Calculated properties

Formula; Case; Theory; Remark; Result
orthorhombic Hf0.5Zr0.5O2(100) on amorphous SiO2; "O vacancy with added N (charge +5; 1.4 Å into the amorphous SiO2 from the interface; nearest its centre are N at 0.0 Å, O at 1.2 Å and O at 1.3 Å) in a stack"; PBEsol on HSE06 geometries; "atoms' shifts narrowly missed their lab check; one small model of the interface; the alloy is an ordered stand-in; includes a wider rearrangement of the stack; atoms move off their sites"; "initial-state Hf 4f binding-energy shift caused by the defect (one atom 3.1 Å from the defect's centre) 1.03 eV; initial-state O 1s binding-energy shift caused by the defect (one atom 3.2 Å from the defect's centre, the lower in value of 2 sorts there) 1.17 eV; initial-state O 1s binding-energy shift caused by the defect (one atom 3.2 Å from the defect's centre, the higher in value of 2 sorts there) 1.84 eV; initial-state Si 2p binding-energy shift caused by the defect (one atom 3.3 Å from the defect's centre) 2.04 eV; initial-state O 1s binding-energy shift caused by the defect (one atom 3.3 Å from the defect's centre) 1.53 eV; initial-state O 1s binding-energy shift caused by the defect (one atom 3.4 Å from the defect's centre, the lower in value of 2 sorts there) 0.91 eV"
amorphous HfO2 on amorphous In2O3; "O vacancy with 2 N in place of 2 O beside it (charge +5; spin moment 1 μB; 0.7 Å into the amorphous In2O3 from the interface; nearest its centre are Hf at 1.1 Å, O at 1.2 Å and N at 2.1 Å) in a stack"; PBEsol on HSE06 geometries; "atoms' shifts narrowly missed their lab check; one small model of the interface; includes a wider rearrangement of the stack; an unsure alignment; atoms move off their sites; the defect has rebonded away from its first site"; "initial-state Hf 4f binding-energy shift caused by the defect (one atom 1.1 Å from the defect's centre) 0.27 eV; initial-state O 1s binding-energy shift caused by the defect (one atom 1.2 Å from the defect's centre) 1.13 eV; initial-state O 1s binding-energy shift caused by the defect (one atom 2.4 Å from the defect's centre) -0.11 eV; initial-state O 1s binding-energy shift caused by the defect (one atom 2.6 Å from the defect's centre) 0.27 eV; initial-state O 1s binding-energy shift caused by the defect (one atom 2.7 Å from the defect's centre, the lower in value of 2 sorts there) 1.35 eV; initial-state O 1s binding-energy shift caused by the defect (one atom 2.7 Å from the defect's centre, the higher in value of 2 sorts there) 2.26 eV"